Calculated properties

Task: estimate the one-shot HSE06 on r2SCAN+rVV10 orbitals and geometries result for a T-phase (P42/nmc) HfO2 (101) film with 6 layers of metal ions and vacuum on both sides (hkl for a 3.6 × 3.6 × 5.2 Å cell, adsorbate-free, 1 Hf → Ba substitution + 1 O vacancy per 45 Å² cell, Ba in cation layer 2 (surface = 1)) (remark: the same calculation in r2SCAN+rVV10 missed its lab check; the doped film is only metastable; includes the doped film's leaving its phase with the dopants in the middle).
Answer: segregation energy from the film's middle (negative if favorable) 0.298 eV per Ba

Task: estimate the one-shot HSE06 on r2SCAN+rVV10 orbitals and geometries result for an M-phase (P21/c) Hf0.5Zr0.5O2 (001) film with 6 layers of metal ions and vacuum on both sides (Hf and Zr planes in alternation, 2×1 cell, bare slab, 1 Ba substituted for Hf and 1 O vacancy per 53 Å² cell, dopants in the next-to-surface cation layer of the pre-doping lower-vacuum-level face) (remark: the same calculation in r2SCAN+rVV10 missed its lab check).
Answer: segregation energy from the film's middle (negative if favorable) -1.233 eV per Ba